Simulation summary

cubic yttrium oxide, F_{O}–N_{O} center, charge 0, atom: N with 4 Y at 2.20 to 2.27 Å, part of the defect / r2SCAN meta-GGA / QTAIM atomic charge of N in the ground state: -1.89 e
2H-aluminum nitride, Hf_{Al}–O_{N} center, net charge -2 e / r2SCAN meta-GGA / q_Bader(N) for one atom 3.0 Å from the defect center (lower of 2 distinct values at this distance): -2.37 e / q_Bader(N) at 3.0 Å from the defect centre (mean of 2 atoms, higher-valued of 2 distinct sets there): -2.27 e / ⟨q_Bader⟩ over 3 Al atoms at 3.1 Å from the defect centre: 2.40 e / net Bader charge of one nitrogen atom located 3.2 Å from the centre of the defect: -2.37 e / net Bader charge of one nitrogen atom located 3.4 Å from the centre of the defect: -2.44 e / ⟨q_Bader⟩ over 2 N atoms at 3.7 Å from the defect centre: -2.42 e
amorphous Ta2O5 bearing 4.7 OH groups per square nanometer, N atom (in C4H14N2OZr; bonded to 2 C and Zr; accepting an H bond from O) of the adsorbed product of the step O-Zr(NMe2)3* + H2O → O-Zr(NMe2)2(OH)* + HNMe2 (earlier: Zr(NMe2)4 binds at O-H and loses NMe2 as HNMe2), surface coverage 0.79 nm⁻² / r2SCAN on r2SCAN+rVV10 geometries (remark: one small patch, and a learned potential made the glass; the surface is metastable, as it has a lower form; one NMe2 had taken a further hydrogen beforehand, which the equation doesn't show; the product may have lower forms) / Q_Bader of N (ground state): -1.31 e / final-state partial charge on N from Bader analysis, including the charge of the core hole: -1.22 e / extra electrons in the adsorbate's Bader volumes with the core hole relative to the ground state (overestimate of charge transfer): 0.20
F-covered α-cristobalite SiO2(101) (F coverage = 4.9 nm⁻²), N atom (bonded to 2 C and Sn; one of 3 alike) of intact adsorbed Sn(NMe2)4, surface coverage 0.61 nm⁻² / r2SCAN on r2SCAN+rVV10 geometries / Q_Bader of N (ground state): -1.25 e / final-state partial charge on N from Bader analysis, including the charge of the core hole: -1.17 e / extra electrons in the adsorbate's Bader volumes with the core hole relative to the ground state (overestimate of charge transfer): 0.06 / max–min spread in initial-state N 1s chemical shifts among like atoms: 0.22 eV
amorphous InGaZnO4 bearing 6.9 OH groups per square nanometer, N atom (in C12H33N4Zr; bonded to H, 2 C and Zr) of reacted Zr(NEtMe)4 (turned into C12H33N4Zr (with H from the slab, on Ga and O)), surface coverage 0.43 nm⁻² / r2SCAN on r2SCAN+rVV10 geometries (remark: one small patch, and a learned potential made the glass; the surface is metastable, as it has a lower form; other products may be lower) / Q_Bader of N (ground state): -1.19 e / final-state partial charge on N from Bader analysis, including the charge of the core hole: -1.20 e / extra electrons in the adsorbate's Bader volumes with the core hole relative to the ground state (overestimate of charge transfer): 0.10
bare (0001)-oriented β-Si3N4 surface, surface N atom (bonded to 2 Si, and to Ru of the adsorbate; 0.2 Å below the adsorbate-free surface's top heavy atom) beside intact adsorbed RuCp2, surface coverage 0.67 nm⁻² / r2SCAN on r2SCAN+rVV10 geometries (remark: the surface is metastable, as it has a lower form; partly dissociated, with a bond stretched by over 18%) / Q_Bader of N (ground state): -2.05 e / final-state partial charge on N from Bader analysis, including the charge of the core hole: -1.62 e
bare Cu(111), N atom (in C4H12N2Ti; bonded to 2 C and Ti; one of 2 alike) of the adsorbed product of the step Ti(NMe2)3* → Ti(NMe2)2* + NMe2* (earlier: Ti(NMe2)4 dissociates at its bond to NMe2), coverage 1.14 per nm² / r2SCAN on r2SCAN+rVV10 geometries (remark: the product may have lower forms) / Q_Bader of N (ground state): -1.24 e / max–min spread in initial-state N 1s chemical shifts among like atoms: 0.10 eV
NH/TiN(111) (1 ML, bulk-continuation N sites), surface N atom (bonded to 3 Ti, and to Al of the adsorbate; level with the adsorbate-free surface's top heavy atom) beside the adsorbed product of the step N-H* + AlMe2(OiPr) → N-AlMe(OiPr)* + CH4, surface coverage 1.08 nm⁻² / r2SCAN on r2SCAN+rVV10 geometries (remark: an idealized termination; the product may have lower forms) / Q_Bader of N (ground state): -1.73 e / final-state partial charge on N from Bader analysis, including the charge of the core hole: -1.46 e
c-boron nitride, S_{N}–Si_{B} center, net charge 0 e / r2SCAN meta-GGA / net Bader charge of one nitrogen atom located 1.8 Å from the centre of the defect: -2.20 e / ⟨q_Bader⟩ over 2 N atoms at 2.0 Å from the defect centre: -2.27 e / ⟨q_Bader⟩ over 2 B atoms at 2.3 Å from the defect centre: 2.12 e / net Bader charge of one boron atom located 2.4 Å from the centre of the defect: 2.12 e / ⟨q_Bader⟩ over 2 B atoms at 2.6 Å from the defect centre: 2.21 e / ⟨q_Bader⟩ over 2 N atoms at 2.9 Å from the defect centre: -2.18 e
wurtzite gallium nitride in P63mc, Cd_{Ga}–Li_{i} center, charge 0, atom: N with 3 Ga at 1.93 to 1.95 Å, 1 Li at 1.95 Å and 1 Cd at 2.25 Å, 1.9 Å from the defect / r2SCAN meta-GGA / QTAIM atomic charge of N in the ground state: -1.64 e / Bader charge difference Δq of N (defective minus pristine crystal): -0.03 e
pristine tungsten (110) substrate, N atom (bonded to 2 C and Ta; one of 2 alike) of intact adsorbed Ta(NMe2)5, surface coverage 0.88 nm⁻² / r2SCAN on r2SCAN+rVV10 geometries (remark: partly dissociated, with a bond stretched by over 18%; at best metastable, as a reacted form is lower; the hole is probably overscreened in this small cell; a charge-transfer final state, so the main line may lie higher) / final-state partial charge on N from Bader analysis, including the charge of the core hole: -1.18 e / extra electrons in the adsorbate's Bader volumes with the core hole relative to the ground state (overestimate of charge transfer): 0.87
hydroxyl-covered α-Al2O3(0001) bearing 5.1 bridging and 5.1 terminal OH per nm², N atom (in C4H13N2Si; bonded to 2 C and Si; accepting an H bond from O) of the adsorbed product of the step O-H* + SiH(NMe2)3 → O-SiH(NMe2)2* + HNMe2, surface coverage 0.73 nm⁻² / r2SCAN on r2SCAN+rVV10 geometries (remark: the product may have lower forms) / Q_Bader of N (ground state): -1.49 e / final-state partial charge on N from Bader analysis, including the charge of the core hole: -1.32 e / extra electrons in the adsorbate's Bader volumes with the core hole relative to the ground state (overestimate of charge transfer): 0.16
Si(100)-(2×1), with one F on each dimer atom, N atom (bonded to 3 Si of the surface) of reacted NF3 (split into N (on Si) and 3 × F (on Si)), coverage 0.85 per nm² / r2SCAN on r2SCAN+rVV10 geometries (remark: other products may be lower) / Q_Bader of N (ground state): -2.25 e / final-state partial charge on N from Bader analysis, including the charge of the core hole: -1.72 e / extra electrons in the adsorbate's Bader volumes with the core hole relative to the ground state (overestimate of charge transfer): 0.41
clean InAs(110), N atom (in C6H18HfN3; bonded to 2 C and Hf; one of 3 alike) of the adsorbed product of the step Hf(NMe2)4 → Hf(NMe2)3* + NMe2*, surface coverage 0.64 nm⁻² / r2SCAN on r2SCAN+rVV10 geometries (remark: the product may have lower forms) / Q_Bader of N (ground state): -1.30 e / final-state partial charge on N from Bader analysis, including the charge of the core hole: -1.20 e / extra electrons in the adsorbate's Bader volumes with the core hole relative to the ground state (overestimate of charge transfer): 0.19 / max–min spread in initial-state N 1s chemical shifts among like atoms: 0.07 eV
hydroxylated monoclinic HfO2(-111), with 2.3 terminal OH and 2.3 bridging OH per nm², N atom (in C4H12NSi; bonded to 2 C and Si, and to Hf of the surface) of the adsorbed product of the step O-H* + SiH2(NEt2)2 → O-SiH2(NEt2)* + HNEt2, coverage 0.76 per nm² / r2SCAN on r2SCAN+rVV10 geometries (remark: the product may have lower forms) / Q_Bader of N (ground state): -1.48 e / final-state partial charge on N from Bader analysis, including the charge of the core hole: -1.31 e / extra electrons in the adsorbate's Bader volumes with the core hole relative to the ground state (overestimate of charge transfer): 0.19
Si0.5Ge0.5(100) with Si–OH and Ge–H on every dimer, alternating sides along the dimer row, N atom (in C8H25HfN4; bonded to 2 C and Hf; one of 3 alike) of reacted Hf(NMe2)4 (turned into C8H25HfN4 (with H from the slab, on O)), surface coverage 0.82 nm⁻² / r2SCAN on r2SCAN+rVV10 geometries (remark: one random arrangement of the alloy; other products may be lower) / Q_Bader of N (ground state): -1.30 e / final-state partial charge on N from Bader analysis, including the charge of the core hole: -1.21 e / extra electrons in the adsorbate's Bader volumes with the core hole relative to the ground state (overestimate of charge transfer): 0.13 / max–min spread in initial-state N 1s chemical shifts among like atoms: 0.35 eV
pristine molybdenum (110) substrate, N atom (bonded to C and Ta, and to Mo of the surface) of intact adsorbed Ta(NtBu)(NEt2)3, surface coverage 0.65 nm⁻² / r2SCAN on r2SCAN+rVV10 geometries / Q_Bader of N (ground state): -1.26 e / final-state partial charge on N from Bader analysis, including the charge of the core hole: -1.20 e / extra electrons in the adsorbate's Bader volumes with the core hole relative to the ground state (overestimate of charge transfer): 0.82
pristine rhodium (111) substrate, N atom (bonded to 2 C and Hf, and to Rh of the surface; one of 2 alike) of intact adsorbed HfCp(NMe2)3, surface coverage 1.01 nm⁻² / r2SCAN on r2SCAN+rVV10 geometries (remark: partly dissociated, with a bond stretched by over 18%) / Q_Bader of N (ground state): -1.20 e / final-state partial charge on N from Bader analysis, including the charge of the core hole: -1.18 e / extra electrons in the adsorbate's Bader volumes with the core hole relative to the ground state (overestimate of charge transfer): 0.71
hydroxylated m-ZrO2(-111) slab with 4.5 bridge-bonded OH per nm² of surface, N atom (bonded to 2 C and Si) of intact adsorbed SiH(NMe2)3, surface coverage 0.75 nm⁻² / r2SCAN on r2SCAN+rVV10 geometries (remark: a bond of the surface opens) / Q_Bader of N (ground state): -1.56 e / final-state partial charge on N from Bader analysis, including the charge of the core hole: -1.34 e / extra electrons in the adsorbate's Bader volumes with the core hole relative to the ground state (overestimate of charge transfer): 0.12
ditungsten carbide in P-31m, nitrogen hopping between interstitial positions, relaxed state N sitting on a C site, C expelled, highest migration saddle in the (001) plane, N surrounded by 4 W / r2SCAN meta-GGA / N Bader charge: -1.37 e / nitrogen atomic volume V from Bader partitioning: 9.4 Å^3
clean MgO(100), N atom (bonded to 2 C and Zr, and to Mg of the surface; N-C 1.46 Å, N-Zr 2.17 Å, N-surface Mg 2.29 Å; one of 2 alike) of intact adsorbed Zr(NMe2)4, surface coverage 0.71 nm⁻² / r2SCAN on r2SCAN+rVV10 geometries / Q_Bader of N (ground state): -1.32 e / final-state partial charge on N from Bader analysis, including the charge of the core hole: -1.24 e / extra electrons in the adsorbate's Bader volumes with the core hole relative to the ground state (overestimate of charge transfer): 0.13